Calculated properties

PBE0-D3(BJ)//ωB97X-D3(BJ) gives the gas-phase ion-pair formation e⁻ + GeF4(NCMe) → GeF4⁻ + MeCN⁺ + e⁻ (NCMe: acetonitrile) (remark: not checked against measurements) a thermodynamic threshold energy at 0 K of 10.60 eV.

PBE0-D3(BJ)//ωB97X-D3(BJ) gives the gas-phase dissociative ionization e⁻ + BH(OEt) → BH⁺ + OEt + 2 e⁻ (remark: not checked against measurements; a structure keeps a stray imaginary mode) a thermodynamic threshold energy at 0 K of 14.78 eV.

CCSD(T)//ωB97X-D3(BJ) predicts that electron-impact ion-pair formation from gas-phase C₂F₅I yielding CF₂I⁺ and CF₃⁻ (parent molecule: pentafluoroiodoethane) (remark: not checked against measurements) has a thermodynamic threshold energy at 0 K of 10.21 eV.

r2SCAN-D4//ωB97X-D3(BJ) gives the gas-phase dissociative electron attachment e⁻ + WO2(OH)(OtBu) → WO2(OH) + OtBu⁻ (remark: not checked against measurements) a thermodynamic threshold energy at 0 K of 3.09 eV.

B2GP-PLYP-D3(BJ)//ωB97X-D3(BJ) gives the dissociation of an isolated SiF₃ molecule into SiF₂ and F⁻ upon capture of a free electron (remark: not checked against measurements) a thermodynamic threshold energy at 0 K of 1.16 eV.

ωB97M-V//ωB97X-D3(BJ) predicts that loss of a neutral Ti atom on electron ionization of gaseous Ti(SH) to leave SH⁺ and 2 free electrons (remark: not checked against measurements; a ground state's spin is unsure) has a thermodynamic threshold energy at 0 K of 13.47 eV.

B2GP-PLYP-D3(BJ)//ωB97X-D3(BJ) predicts that the gas-phase DEA channel GeF(NH₂)₂ + e⁻ → GeF(NH₂) + NH₂⁻ (remark: not checked against measurements) has a thermodynamic threshold energy at 0 K of 0.71 eV.

ωB97M-V//ωB97X-D3(BJ) gives the dissociation of an isolated GaH₂(NH₃) molecule into GaH(NH₃) and H⁻ upon capture of a free electron (remark: not checked against measurements) a thermodynamic threshold energy at 0 K of 1.15 eV.

B2GP-PLYP-D3(BJ)//ωB97X-D3(BJ) gives the gas-phase dissociative ionization e⁻ + MoCl4(NEtMe) → MoCl4 + NEtMe⁺ (rearranged) + 2 e⁻ (remark: not checked against measurements) a thermodynamic threshold energy at 0 K of 7.29 eV.

B2GP-PLYP-D3(BJ)//ωB97X-D3(BJ) predicts that the gas-phase dissociative ionization e⁻ + 4-CF3C6H4NH2 → C7H6F2N⁺ (SMILES Nc1ccc([C](F)F)cc1) + F + 2 e⁻ (parent molecule: 4-(trifluoromethyl)aniline) (remark: this method's mean absolute error is over its lab check's limit) has a thermodynamic threshold energy at 0 K of 10.97 eV.

B2GP-PLYP-D3(BJ)//ωB97X-D3(BJ) predicts that the gas-phase dissociative electron attachment e⁻ + TiF2(NH3) → TiF2⁻ + NH3 (remark: not checked against measurements) has a thermodynamic threshold energy at 0 K of 0.22 eV.

CCSD(T)//ωB97X-D3(BJ) gives the reaction HfOBr(g) + e⁻ → HfBr⁺(g) + O(g) + 2e⁻ (remark: not checked against measurements) a thermodynamic threshold energy at 0 K of 14.52 eV.

B2GP-PLYP-D3(BJ)//ωB97X-D3(BJ) gives the gas-phase dissociative ionization e⁻ + Ta(NtBu)F3 → Ta(NtBu)F2⁺ + F + 2 e⁻ (remark: not checked against measurements) a thermodynamic threshold energy at 0 K of 14.25 eV.

PBE0-D3(BJ)//ωB97X-D3(BJ) gives the gas-phase dissociative electron attachment e⁻ + SiEt3 → SiEt2 + C2H5⁻ (remark: not checked against measurements) a thermodynamic threshold energy at 0 K of 3.01 eV.

B2GP-PLYP-D3(BJ)//ωB97X-D3(BJ) gives the gas-phase dissociative electron attachment e⁻ + FeCpMe(CO) → FeCp(CO) + CH3⁻ (remark: not checked against measurements; spin-contaminated) a thermodynamic threshold energy at 0 K of 2.26 eV.

ωB97M-V//ωB97X-D3(BJ) predicts that the EI fragmentation Sb(NH₂)₂ + e⁻ → [NH₂]⁺ + Sb(NH₂) + 2e⁻ (gas phase) (remark: not checked against measurements; a ground state's spin is unsure) has a thermodynamic threshold energy at 0 K of 13.72 eV.

ωB97M-V//ωB97X-D3(BJ) predicts that fragmentation of a free Ag(CO) molecule into CO⁺ + Ag⁻ by inelastic electron scattering (remark: not checked against measurements; unsure, as CCSD(T) disagrees) has a thermodynamic threshold energy at 0 K of 13.16 eV.

r2SCAN-D4//ωB97X-D3(BJ) gives the gas-phase dissociative electron attachment e⁻ + IrCl3Br → IrCl2Br + Cl⁻ (remark: not checked against measurements; a ground state's spin is unsure) a thermodynamic threshold energy at 0 K of -0.98 eV.

PBE0-D3(BJ)//ωB97X-D3(BJ) predicts that the gas-phase dissociative ionization e⁻ + Ru(CO)3(thf) → Ru(CO)3⁺ + THF + 2 e⁻ (thf: tetrahydrofuran) (remark: not checked against measurements) has a thermodynamic threshold energy at 0 K of 8.70 eV.

ωB97M-V//ωB97X-D3(BJ) predicts that the gas-phase dissociative ionization e⁻ + InEtCl2 → InEtCl⁺ + Cl + 2 e⁻ (remark: not checked against measurements) has a thermodynamic threshold energy at 0 K of 10.75 eV.

ωB97M-V//ωB97X-D3(BJ) predicts that the electron-induced loss of a singly charged hydrogen cation from gas-phase AsHBr leaving neutral AsBr and 2 free electrons (remark: not checked against measurements) has a thermodynamic threshold energy at 0 K of 16.20 eV.

r2SCAN-D4//ωB97X-D3(BJ) gives the gas-phase reaction e + Sr(O₂CH)₂ → Sr(O₂CH) + O₂CH⁺ + 2e with rearrangement of the cation (remark: not checked against measurements) a thermodynamic threshold energy at 0 K of 13.13 eV.

ωB97M-V//ωB97X-D3(BJ) gives the EI fragmentation Ru(C₄H₆)(CO)₃ + e⁻ → [CO]⁺ + Ru(C₄H₆)(CO)₂ + 2e⁻ (gas phase) (ligand: butadiene) (remark: not checked against measurements) a thermodynamic threshold energy at 0 K of 15.83 eV.

PBE0-D3(BJ)//ωB97X-D3(BJ) gives Pd⁺ production in the gas phase through e⁻ + PdBr → Pd⁺ + Br + 2e⁻ (remark: not checked against measurements; includes a large, rough spin-orbit shift) a thermodynamic threshold energy at 0 K of 10.83 eV.

ωB97M-V//ωB97X-D3(BJ) predicts that the gas-phase dissociative ionization e⁻ + Mo(vinyl)F5 → Mo(vinyl)F4 + F⁺ + 2 e⁻ (remark: not checked against measurements) has a thermodynamic threshold energy at 0 K of 20.42 eV.

ωB97M-V//ωB97X-D3(BJ) gives the fragmentation of gaseous In(NH₃) into In⁻ and NH₃ upon electron attachment (remark: not checked against measurements; an atom's spin-orbit lowering may be too small) a thermodynamic threshold energy at 0 K of 0.00 eV.

PBE0-D3(BJ)//ωB97X-D3(BJ) predicts that the electron-induced loss of a singly charged oxygen cation from gas-phase CrO₂I₂ leaving neutral CrOI₂ and 2 free electrons (remark: not checked against measurements; the double hybrid and the other functionals disagree) has a thermodynamic threshold energy at 0 K of 17.56 eV.

CCSD(T)//ωB97X-D3(BJ) gives dissociative electron attachment to gas-phase SnF₃(NH₂) producing SnF₃⁻ and NH₂ (remark: not checked against measurements) a thermodynamic threshold energy at 0 K of -0.96 eV.

B2GP-PLYP-D3(BJ)//ωB97X-D3(BJ) predicts that the gas-phase dissociative ionization e⁻ + Ta(iPr)Cl4 → Ta(iPr)Cl3 + Cl⁺ + 2 e⁻ (remark: not checked against measurements) has a thermodynamic threshold energy at 0 K of 16.83 eV.

ωB97M-V//ωB97X-D3(BJ) predicts that the gas-phase dissociative electron attachment e⁻ + SiH2Et → SiH2 + C2H5⁻ (remark: not checked against measurements) has a thermodynamic threshold energy at 0 K of 2.72 eV.

ωB97M-V//ωB97X-D3(BJ) gives the gas-phase dissociative electron attachment e⁻ + C2HF → C2H + F⁻ (parent molecule: fluoroacetylene) (remark: not checked against measurements) a thermodynamic threshold energy at 0 K of 2.41 eV.

B2GP-PLYP-D3(BJ)//ωB97X-D3(BJ) predicts that the gas-phase dissociative electron attachment e⁻ + ZnCl2(PMe3) → ZnCl(PMe3)⁻ (as loosely held pieces) + Cl (remark: not checked against measurements) has a thermodynamic threshold energy at 0 K of 3.04 eV.